Task: estimate the evGW0@r2SCAN result for Mg2SnTe4 [I-42m, tetragonal].
Answer: calculated E_gap 2.36 eV